Simulation summary

Task: estimate the harmonic transition-state theory on r2SCAN+rVV10//rev-vdW-DF2 result for the dissociation of adsorbed CH3CCCCH3 into adsorbed CH3CCCCH2 and H on Mo(110) (remark: the same calculation in rev-vdW-DF2 missed its lab check on barriers).
Answer: log10 k_fwd (s⁻¹) at 200 °C 7.5, log10 k_fwd (s⁻¹) at 300 °C 8.5, log10 k_fwd (s⁻¹) at 400 °C 9.1 and base-10 logarithm of the per-site reverse rate constant in s⁻¹ at 300 °C and unit coverages 6.2